Formula  Space group  Case  Method  Remark  Result
wurtzite aluminum nitride  P6$_3$mc  Hf–Ge complex (Hf$_\text{Al}$–Ge$_\text{Al}$), charge +1, spin 1/2, about C1 symmetry, nucleus: N with 2 Al at 1.87 to 1.88 Å, 1 Ge at 1.94 Å and 1 Hf at 2.05 Å, 1.94 Å from the atom with the most spin  PBEsol on HSE06 geometries  this charge is never the stable one  isotropic hyperfine parameter A$_{iso}$ of ¹⁴N 35.8 MHz; ¹⁴N anisotropic hyperfine constant b (A∥ = a + 2b) 4.93 MHz; Voronoi spin population of the atom 0.110 electrons
h-BN  P63/mmc  Si on B's site next to interstitial H, at the measured lattice, charge +1, spin 1/2, about Cs symmetry, nucleus: N with 3 B at 1.44 to 1.45 Å, 3.63 Å from the atom with the most spin, mean of 2 alike  HSE06  this charge is never the stable one  isotropic hyperfine parameter A$_{iso}$ of ¹⁴N 2.22 MHz; ¹⁴N anisotropic hyperfine constant b (A∥ = a + 2b) 0.50 MHz; e²Qq/h (¹⁴N) -0.04 MHz; Voronoi spin population of the atom 0.011 electrons; s-projected spin magnetization within the atom's PAW sphere 0.001 electrons; N$_p$↑ − N$_p$↓ in the atom's PAW sphere 0.004 electrons
hexagonal gallium nitride  -  Li–Fe complex (Li$_\text{i}$–Fe$_\text{Ga}$), charge 0, spin 2, about Cs symmetry, nucleus: N with 1 Li at 1.89 Å, 3 Ga at 1.93 to 1.97 Å and 1 Fe at 2.15 Å, 2.15 Å from the atom with the most spin, mean of 2 alike  DD-PBE0 on HSE06 geometries  -  isotropic hyperfine parameter A$_{iso}$ of ¹⁴N 3.68 MHz; ¹⁴N anisotropic hyperfine constant b (A∥ = a + 2b) 0.69 MHz; e²Qq/h (¹⁴N) -1.12 MHz; Voronoi spin population of the atom 0.053 electrons